DFT results

When a TiCoSi<sub>4</sub>(11-20) slab (R-3m) (7.2 Å slab) is calculated with DFT (r2SCAN), the work function is 4.6 eV.

We ran HISS on a WRu<sub>12</sub>(001) slab (Im-3) (10.7 Å slab) and found that its work function is 4.9 eV.

We ran HISS+SOC on a (001)-oriented surface of dihafnium nitride (Hf<sub>2</sub>N) (Pnnm) (6.4 Å slab) and found that its work function is 3.3 eV.

When an Y<sub>3</sub>Zn<sub>2</sub>Si<sub>4</sub>(110) slab (C2/m) (11.3 Å slab) is calculated with optB88-vdW, the work function is 3.9 eV.

When the (010) surface of Ni5Ge (Cmmm) (15.5 Å film) is calculated with DFT (PBEsol), the work function is 5.0 eV.

We ran DFT (r2SCAN) on an Y<sub>2</sub>RuNi(110) slab (Fm-3m) (7.1 Å slab) and found that its work function is 3.6 eV.

We ran DFT (PBEsol) on a LaPtRhGe<sub>2</sub>(100) slab (P4/nmm) (6.4 Å slab) and found that its work function is 4.0 eV.

We ran DFT (r2SCAN) on the (10-10) surface of Sc2ZrO (P63/mmc) (5.4 Å film) and found that its work function is 3.2 eV.

When a V<sub>4</sub>C<sub>3</sub>(11-20) slab (R-3m) (4.3 Å slab) is calculated with DFT (PBEsol), the work function is 4.0 eV.

We ran DFT (r2SCAN) on the (100) surface of Ti2IrO5 (C2/m) (9.6 Å film) and found that its work function is 5.6 eV.

We ran SCAN+rVV10 on the (100) surface of KFeAs (P4/nmm) (9.6 Å film) (remark: doubtful) and found that its work function is 2.4 eV.

When a PdAg<sub>5</sub>Sn<sub>2</sub>(11-20) slab (P3m1) (6.1 Å slab) is calculated with hybrid DFT (HSE06), the work function is 4.2 eV.

We ran hybrid DFT (HSE06) on a TiNbWAl(110) slab (F-43m) (11.2 Å slab) and found that its work function is 4.7 eV.

We ran DFT (PBEsol) on an YbHg<sub>3</sub>(0001) slab (P6<sub>3</sub>/mmc) (9.9 Å slab) and found that its work function is 4.0 eV.

When a Ti<sub>2</sub>MoFe(110) slab (P4/mmm) (4.3 Å slab) is calculated with hybrid DFT (HSE06), the work function is 4.2 eV.

When a (11-20) film of LiZrSe2 (about 11 Å thick, with Te for the outermost Se) is calculated with hybrid DFT (HSE06), the work function is 4.4 eV.